DFT results

## Pt3TaTeSe7 (Pm), sheet, 1 layer
r2SCAN+D3(BJ) results
mean nearest-neighbor separation: 2.518 Å
out-of-plane distance between the outermost atoms: 3.485 Å
a-axis lattice constant: 3.676 Å
lattice parameter b: 12.49 Å

## Ir4Rh5Ni(110) surface (#123), 3.8 Å thick film
r²SCAN results
mean nearest-neighbor separation: 2.520 Å
distance between the top and bottom atomic planes of the slab: 1.842 Å
minimum interatomic distance: 2.463 Å

## Ba4Mg5Y, slab model of the (110) surface, approximately 12 Å thick, indexed in the ordered unit cell, with Ca on the outermost Ba sites
PBEsol results
mean nearest-neighbor separation: 3.328 Å
out-of-plane distance between the outermost atoms: 8.544 Å
nearest-neighbour distance from a substitution site to the rest of the slab: 3.314 Å

## YTi2Ga2(100) surface (#139), 8.0 Å thick film
r²SCAN results
mean nearest-neighbor separation: 2.660 Å
distance between the top and bottom atomic planes of the slab: 6.083 Å
minimum interatomic distance: 2.461 Å